First-principles data

monoclinic Ge2O5Pd3 [C2/m, No. 12] by r2SCAN meta-GGA (remark: the magnetic order is undecided) -> net moment 0.07 μB/atom
monoclinic Cr3Mo3N5 [Cm, No. 8] by r2SCAN meta-GGA -> energy above competing phases 30 meV/atom, states at Fermi level 0.29 per eV per atom